First-principles data

[Cu(NH3)6]2+ in water, octahedral, spin multiplicity 2; ωB97M-V/SMD//B3LYP-D4 with no outer waters; lowest Wiberg bond order from Cu to ammonia: 0.07; highest Wiberg bond order from Cu to ammonia: 0.21
[Cu(NH3)3]+ in water, trigonal planar, singlet; ωB97M-V/SMD//B3LYP-D4 with no outer waters; lowest Wiberg bond order from Cu to ammonia: 0.16; highest Wiberg bond order from Cu to ammonia: 0.19